{"compound": "low-density amorphous InGaZnO4 (5.53 g/cm³)", "system": "O atom (bonded to 3 Ga; 2.79 Å from the defect) at an O vacancy holding one H (charge +1; as H on metal; the missing O was bonded to 1 In, 1 Ga and 1 Zn; nearest metals Zn at 1.9 Å, In at 2.1 Å, Ga at 2.7 Å, Zn at 3.4 Å and Zn at 3.4 Å)", "method": "DFT-r2SCAN", "remark": "not checked against measurements; a learned potential made the glass; includes a lasting rearrangement of the glass; without the cell's charged background, about 0.2 eV higher per unit of positive charge; with the core hole its sign may differ", "initial-state O 1s core-level shift (CLS) from the mean O binding energy in the defect-free film [eV]": 0.40, "initial-state oxygen 1s core-electron binding energy minus that of the same atom without the defect [eV]": 0.00}